r2SCAN+rVV10 predicts that Nb₃TeBrCl₆ [P3m1] has a density of 4.20 g/cm³, an energy above competing phases of 7 meV/atom and a cohesive energy of 4.40 eV/atom.
r2SCAN meta-GGA predicts that Rb2SnP2 [Ibam] has a formation energy of -0.48 eV per atom.
the study of adsorption in HSE06 (starting from r2SCAN's structures) gives a (110) slab of garnet-type Eu₃Li₃Te₂O₁₂ an adsorption energy of OH by HSE06 of 0.54 eV.
r2SCAN+rVV10 gives NaNbTe2 [P-6m2] a magnetic moment of 0.00 μB per atom.
r2SCAN+rVV10 gives MgYSi₂Te₆ [R3] a volume of 30.9 Å³ per atom.
r2SCAN meta-GGA predicts that a (012) slab of BiAg₂Br₂F₃ [P1̄] has a surface energy of 0.19 J/m².
HSE06 hybrid DFT gives magnesium bismuthate [P3̄1m] a volume of 16.7 Å³ per atom.
r2SCAN meta-GGA predicts that the (0001) surface of Sc2VRe3 [R-3m] has a work function of 2.82 eV.
r2SCAN meta-GGA gives Na₂S·5H₂O [Cmcm] a shear modulus of 12 GPa and a Young's modulus of 32 GPa.
r2SCAN, averaged at 300 K, over all directions predicts that 15R-silicon carbide has a mean hole mass of 1.17 mₑ. As measured, SiC (phase not stated) has a hole mass of 1 m_e.
r2SCAN meta-GGA gives In₂Hf₃C₂ [P3̄m1] a formation energy of -0.78 eV per atom.
r2SCAN meta-GGA predicts that thulium hafnate [Ama2] has an electronic permittivity of 4.20, a lowest optical vibration at Γ of 56 cm⁻¹ and a highest vibration at Γ, with the longitudinal shift of 828 cm⁻¹.
HSE06 hybrid DFT gives ordered AgSn₀.₂₅Ge₀.₇₅PH₃I₂Br [P1] a volume of 28.5 Å³ per atom.
HSE06 hybrid DFT predicts that CaCu12Be5Ge6Se24 [C2] has a volume of 21.1 Å³ per atom.
r2SCAN+rVV10 predicts that LaCaAsTe [P4₂/mmc] has a bulk modulus of 53 GPa.
PET-MAD corrected by r2SCAN+rVV10, by classical dynamics gives WNa₅SbSe₈ [I4̄m2] an activation energy of Na's diffusion with 2% of its sites empty, in dynamics under a potential corrected by DFT of 0.17 eV, a log10 of Na's tracer diffusion coefficient (or its upper limit) at 600 K with 2% of its sites empty, in dynamics under a potential corrected by DFT of -4.96 cm²/s and a log ionic conductivity of Na (or its upper limit) at 600 K with 2% of its sites empty of -0.15 log₁₀ of S/cm.
r2SCAN meta-GGA gives Rb5Ba3WSb3O16 [P1] a bulk modulus of 39 GPa.
DFT (PBEsol) gives Nb₂Zr₇N₁₀ [P6₃/mmc] a density of 7.25 g/cm³, an energy above competing phases of 129 meV/atom and a states at Fermi level of 0.34 per eV per atom.
r2SCAN meta-GGA gives a (101) slab of Ga₃Pt₉Er₂ [Cmcm] a work function of 4.40 eV.
r2SCAN+rVV10 predicts that Ga₂Ac₄PN₅ [C2/c] has a magnetic moment of 0.00 μB per atom.
r2SCAN meta-GGA gives HfTiO4 [P-1] a density of 7.40 g/cm³, an energy above competing phases of 16 meV/atom and a cohesive energy of 7.28 eV/atom. In the lab, HfTiO4 (Pbcn) shows a density of 7.21 g/cm³.
r2SCAN meta-GGA gives Zn₃BN₃ [P4/mmm] a magnetic moment of 0.00 μB per atom.
r2SCAN meta-GGA predicts that WC-type niobium mononitride has a computed band gap of 0.00 eV. Experiment gives NbN (δ, cubic, Fm-3m) a band gap of 0 eV (a metal, no gap).
DFT (PBEsol) gives a (021) slab of BeTi₂N [Cmcm] a surface energy of 2.56 J/m².
r2SCAN meta-GGA predicts that HfCo₂Si [Cmcm] has a bulk modulus of 175 GPa.
r2SCAN meta-GGA predicts that the (10-10) surface of BeMoN2 [P63mc] has a surface energy of 2.39 J/m².
r2SCAN meta-GGA predicts that Al₂GaAg₂C [P3̄] has a volume of 15.7 Å³ per atom.
r2SCAN+rVV10 predicts that ordered W₀.₅Mo₀.₅O₃ [P2₁/m] has an energy above competing phases of 50 meV/atom.
r2SCANh predicts that GaSr₃NaAs₂Te₂ [P2₁/c] has a computed band gap of 1.96 eV.
r2SCAN+rVV10 predicts that B₂SO₆ [P2₁/c] has a bulk modulus of 42 GPa.
r2SCAN meta-GGA gives BiNb₂Ta₂Se [Pmma] a density of 10.69 g/cm³, an energy above competing phases of -2 meV/atom, a cohesive energy of 5.93 eV/atom and a states at Fermi level of 0.41 per eV per atom.
HSE06 hybrid DFT gives ZnAlAsS [Pca21] a computed band gap of 2.99 eV.